First-principles data

Ge7Sb [R3m]; HSE06 (remark: doubtful); enthalpy of formation: 0.34 eV per atom
BaSrZnBi2 [Cmc2_1]; PBEsol; enthalpy of formation: -0.73 eV per atom
GeSiC3 [Imm2]; PBEsol; enthalpy of formation: 0.47 eV per atom
In4TeSe2S [Pm]; r²SCAN+D3(BJ); enthalpy of formation: -0.62 eV per atom
NiZn2Al6 [P-62m]; LDA (remark: doubtful: it includes the strain energy of another functional's geometry); enthalpy of formation: -0.17 eV per atom
Ni3Cu [Imm2]; LDA (remark: doubtful: it includes the strain energy of another functional's geometry); enthalpy of formation: 0.05 eV per atom
Ti2Se [C2/m]; PBEsol; enthalpy of formation: -0.85 eV per atom
AgSbH6 [Fm-3m]; r2SCAN; enthalpy of formation: 0.43 eV per atom
La6In2Al [P-62m]; r²SCAN+SOC; enthalpy of formation: -0.41 eV per atom
Ti4TaAl5 [P2/m]; optB88-vdW (remark: doubtful: it includes the strain energy of another functional's geometry); enthalpy of formation: -0.38 eV per atom
Cu3Sn [P6_3/mmc]; r²SCAN+SOC (remark: doubtful: it includes the strain energy of another functional's geometry); enthalpy of formation: 0.03 eV per atom; vs measured: Cu3Sn (ε): formation enthalpy = -33 kJ/mol (298 K)
Sc3Pd2Ga4 [P-6]; HSE06; enthalpy of formation: -0.91 eV per atom